Calculated properties

r2SCAN+rVV10 shifted to the HSE06 gap run on Cl12ReSe2 (Fdd2, #43) finished: refractive index at 589 nm for light polarized along a = 2.29, index of refraction for b-polarized light (589 nm) = 2.32, refractive index at 589 nm for light polarized along c = 2.35
r²SCAN run on Pd3Se8 (R-3, #148) finished: average atomic basin volume of palladium from Bader analysis = 16.8 Å³, average atomic basin volume of selenium from Bader analysis = 23.3 Å³
r²SCAN run on Y6ZnSe3S2 (C2/m) finished: R at λ = 450 nm = 28 %, R at λ = 550 nm = 37 %, R at λ = 633 nm = 43 %, R at λ = 650 nm = 44 %
r2SCAN+rVV10 run on ClF3Ge (P21, #4) finished: energy offset between the first and second valence bands = 0.00 eV
r²SCAN run on Al3CuY (Pnma, #62) finished: electronic density of states at the Fermi level N(E_F) = 0.27 per eV per atom
r²SCAN run on B2FeMo (Amm2, #38) finished: intraband plasma frequency = 4.65 eV, Fermi velocity v_F (rms) = 4.43 ×10⁵ m/s, product of resistivity and mean free path = 10.7 ×10⁻¹⁶ Ω m², minimum plasma energy ħω_p = 4.47 eV, plasma frequency along the direction where it is highest = 4.89 eV, ρλ along the most favorable axis = 8.93 ×10⁻¹⁶ Ω m²
r2SCAN+U+rVV10 run on TlAgCo2Cl6 (C2/c) finished: E_hull = 45 meV atom⁻¹, theoretical density = 4.23 g cm⁻³, E_form (SOC) = -0.935 eV per atom
r²SCAN run on V4SnGeC2 (P-6m2) finished: average atomic basin volume of vanadium from Bader analysis = 9.3 Å³, average atomic basin volume of tin from Bader analysis = 22.4 Å³, average atomic basin volume of germanium from Bader analysis = 18.6 Å³, average atomic basin volume of carbon from Bader analysis = 11.2 Å³